Computed values

[HSE12s] FeV3Ta2 (R-3m, rhombohedral): N(E) within ~0.2 eV of EF = 0.451 states/eV per atom
[GGA-PBEsol] ZnAgCd2Ba (I4mm, tetragonal): N(E) within ~0.2 eV of EF = 0.637 states/eV per atom
[r²SCAN] In2Cu4La (I4/mmm, tetragonal): N(E) within ~0.2 eV of EF = 0.344 states/eV per atom
[LDA] TiW2NbC2 (Pm): N(E) within ~0.2 eV of EF = 0.372 states/eV per atom